First-principles data

According to PBEsol on r2SCAN+rVV10 geometries, a free-standing (001) film of 6 cation layers cut from monoclinic (P21/c) ZrO2 (2×1 cell, bare, doped with 1 Al for Zr and 1 F for O per 54 Å² cell, dopants in the second cation layer) (remark: not checked against measurements) has a solution energy per Al, taking up corundum and HF and giving off monoclinic ZrO2 and H2O of -0.235 eV per Al and a vacuum-level step change ΔΔE_vac (doped minus undoped, dopant side minus opposite side) of -0.04 eV.
According to r2SCAN on r2SCAN+rVV10 geometries, intact adsorbed (3-aminopropyl)triethoxysilane on Ru(0001), with a quarter layer of O in hcp hollows (2×2) (coverage 0.57 per nm²) has a surface work function in the presence of the adsorbate of 3.79 eV.